Simulation summary

According to PBEsol, lithium aluminum disulfide [I-42d] has an average volume per atom of 19.7 Å³/atom.
According to rVV10, the point defect Te_Se⁰ (site 3 of 3) in ordered HfSSe0.6Te0.4 [Cm] (30-atom cell, μ_i = μ_i(pure element)) has a defect formation enthalpy ΔH_f of 0.84 eV.
According to MS1, RbKNaSb [P-3m1] has an orientationally averaged effective hole mass (harmonic average) of 0.783 mₑ.
According to HISS, a sheet of ordered Hf0.5Zr0.5STe [Cm] (thickness 1 layer) has a calculated direct band gap of 1.004 eV.
According to PBEsol, the point defect Pb_Ga (site 1 of 2) in Zn3Ga2Ge3N8 [Cmm2] (sublattice concentration 1/4) has a substitution energy E_sub of 3.51 eV.
According to LDA, the (0001) face of hafnium digermanide [P6222] (t_film = 7.0 Å) has a work function φ of 4.06 eV.
At the LDA level, the point defect V_Al⁰ (10-fold site) in BaFe2Al9 [P6/mmm] (24-atom cell, μ_i = μ_i(pure element)) (remark: doubtful: it includes the strain energy of another functional's geometry) shows a defect formation enthalpy ΔH_f of 2.18 eV.
According to HISS, the (100) face of iridium tetrafluoride [Fdd2] (t_film = 14.0 Å) (remark: doubtful: it includes the strain energy of another functional's geometry) has a surface energy γ of 0.88 J/m^2.
According to SCAN, Zn3PbS4 [Pm-3m] (remark: doubtful: it includes the strain energy of another functional's geometry) has an enthalpy of formation of -0.43 eV/atom.
According to r2SCAN+rVV10, the (100) face of NaAgIn2Te4 [I-42m] (t_film = 6.4 Å) has a calculated E_g of 0.82 eV.
At the vdW-DF-cx level, the (110) face of Ga2GeSe [I-42d] (t_film = 6.1 Å) (remark: doubtful: it includes the strain energy of another functional's geometry) shows a surface energy γ of 0.70 J/m^2.
At the HSE06 level, In5AlP6 [R3] shows a calculated E_g of 1.88 eV.
According to optB88-vdW, LiAg3Lu4Te8 [P-3m1] (remark: doubtful: it includes the strain energy of another functional's geometry) has an excess enthalpy over a mechanical mixture of P-3m1 LiLuTe2 and P-3m1 AgLuTe2 of 3.470 meV per atom.
At the r²SCAN level, Hf2Nb2TiC5 [R-3m] shows a lattice parameter a of 3.195 Å and a cell length c of 39.05 Å.
According to HSE06, the (110) face of LaOH [F-43m] (t_film = 6.0 Å) has an ionization potential of 4.81 eV.
At the PBEsol level, gamma-copper molybdate shows a maximum local spin moment of 0.546 μ_B.